Calculated properties

1. Sc6OsTe2 (scandium osmium telluride) (P-62m, No. 189), I on the Te site (I_Te), substituted fraction x = 1/6: PBEsol substitution energy 1.1 eV
2. CuInHfSe4 (Imma), Zn substituting for Cu, 1 in 4: PET-OMat-S+D3(BJ) (machine-learned potential) substitution energy -0.6 eV